* GeMoSi in P4/nmm: r2SCAN E_f -0.14 eV atom⁻¹
* L11 AgPt in R3̄m: PBEsol E_f -0.05 eV atom⁻¹
* (112̄0) Ga₂Lu₃O₁₈ScSr₉ surface in P3̄: r2SCAN VBM depth below vacuum 3.84 eV
* Cu₃Ga₄PS₆ in R3: r2SCAN E_f -0.69 eV atom⁻¹